clean Si(111)-2×2 with adatoms, band of the Si-H stretch of SiH bonded to four Si (one mode per cell) at the reacting site after the step Si2H6(g) → Si2H5* + H* (at an adatom and the nearest rest atom (bare Si and bare Si)), simulation cell of 1.5 nm²; rev-vdW-DF2 (remark: the product may have lower forms); harm. freq. 2041 1/cm
rutile germanium oxide, Ru_i center; r2SCAN with HSE06 band edges (remark: a further charge may be stable; a lower state may be missing); q_max (stable charge states) 4 e; lowest stable charge state 0.00 e
gas-phase dissociative ionization e⁻ + YMe → Y + CH3⁺ + 2 e⁻; r2SCAN-D4//ωB97X-D3(BJ) (remark: not checked against measurements; an atom's spin-orbit lowering may be too small); reaction threshold energy from thermochemistry at 0 K 12.63 eV
clean (110) facet of W, reaction Mo(PhEt)2 → C16H19Mo* + H* (by C-H scission; Mo(PhEt)2 = bis(ethylbenzene)molybdenum) at a full inhibitor layer of (dimethylamino)trimethylsilane (bound by SiMe3(NMe2) → SiC5H14N* + ½ H2; 2.0 per nm²), 10 Pa gas pressure, 1.48 nm² cell; transition-state theory on r2SCAN+rVV10 (remark: not checked against measurements; an unconfirmed saddle; other bonds change too; the inhibitors move aside, over an unknown barrier; with estimated vibrations); Arrhenius activation energy of the surface reaction starting from the adsorbed state at 250 °C 0.78 eV; lg(A/s⁻¹) for the forward reaction of the adsorbed reactant, T = 250 °C 11.6; base-10 logarithm of the unimolecular rate constant from the adsorbed state in s⁻¹ at 250 °C 4.2; log10 of the rate constant of the reverse reaction in s⁻¹ at 250 °C 7.4
cleavage of the SnH–CF3 bond in gas-phase SnH(CF3); CCSD(T)//ωB97X-D3(BJ) (remark: not checked against measurements); bond cleavage energy at 0 K 2.38 eV
β-silicon nitride, C_Si-C_Si pair, charge -1, spin 1/2, about C1 symmetry, nucleus: N with 1 C at 1.45 Å and 2 Si at 1.75 to 1.77 Å, 1.45 Å from the atom with the most spin; DD-PBE0 on HSE06 geometries (remark: this charge is never the stable one); isotropic part of the nitrogen-14 hyperfine tensor 3.30 MHz; axial part b of the ¹⁴N hyperfine interaction (A∥ = a_iso + 2b) 4.18 MHz; ¹⁴N quadrupole coupling constant e²qQ/h -3.37 MHz; Voronoi spin population of the atom 0.077 electrons
clean (110) facet of Mo, reaction MoO2Cl2 → MoO2Cl2* (between the inhibitors) at a full inhibitor layer of ethanethiol (bound by EtSH → C2H5S* + ½ H2; 5.9 per nm²), supercell area of 1.54 nm²; optB88-vdW//r2SCAN+rVV10 (remark: not checked against measurements; the inhibitors move aside, over an unknown barrier); reaction energy from the separated reactants to the adsorbed products -2.86 eV
SiGe:N (F-43m, N_N = 8.7×10²⁰ cm⁻³, 3.7% of Si sites), periodically doped ordered alloy, neutral impurities, r2SCAN cell parameters from before doping, excluding SOC; r²SCAN (remark: not checked against measurements; one dopant per cell can't show mixed charge states); host-band free-carrier count per dopant 0.00